CaSb2F8 (space group C2/m), (110) surface plane, top layer F, then F and Sb
functional: r2SCAN+rVV10
out-of-plane displacement of outer fluorine atoms (positive away from the slab centre): -1.55 angstrom

Ba4Y2Fe2O11 (space group Pmc21)
functional: r2SCAN+U
energy above hull (E_hull): 12 meV/atom
density: 5.65 g/cc

CsScMo2O8 (space group P-3m1), interstitial O
functional: HSE06
transition level ε(2+/1+) measured from the VBM: 0.59 eV
transition level ε(2+/1+) measured down from the CBM: 4.61 eV
transition level ε(1+/0) measured from the VBM: 1.57 eV
transition level ε(1+/0) measured down from the CBM: 3.63 eV
transition level ε(0/1−) measured from the VBM: 3.66 eV
transition level ε(0/1−) measured down from the CBM: 1.54 eV

LaYTe3 (space group Cmcm), Te monovacancy, site 8f at 0 0.35 0.56
functional: r2SCAN+rVV10 with HSE06 band edges
remark: further charges may be stable
transition level ε(2+/1+) measured from the VBM: 0.48 eV
transition level ε(2+/1+) measured down from the CBM: 0.09 eV
transition level ε(1+/0) measured from the VBM: 0.55 eV
transition level ε(1+/0) measured down from the CBM: 0.02 eV

inverse Heusler Fe2CoSi (space group F-43m), (100) surface plane, top layer half a plane of FeSi, then FeCo
functional: r²SCAN
surface energy: 2.69 J m⁻²

AgAuCl4 (space group C2/c), Ag monovacancy, in equilibrium with the phases into which the crystal would decompose
functional: r2SCAN+rVV10 with HSE06 band edges
remark: further charges may be stable
formation energy (charge 0, Fermi level at VBM): 0.81 eV
formation energy (charge -1, Fermi level at VBM): 1.67 eV

Ra(AsF6)2 (space group P1)
functional: HSE06
calculated 1L band gap: 8.20 eV

ZrO2 (space group P42/nmc), interstitial Ni
functional: HSE06
remark: further charges may be stable
transition level ε(4+/3+) measured from the VBM: 1.25 eV
transition level ε(4+/3+) measured down from the CBM: 4.47 eV
transition level ε(3+/2+) measured from the VBM: 1.33 eV
transition level ε(3+/2+) measured down from the CBM: 4.39 eV
transition level ε(2+/1+) measured from the VBM: 3.55 eV
transition level ε(2+/1+) measured down from the CBM: 2.18 eV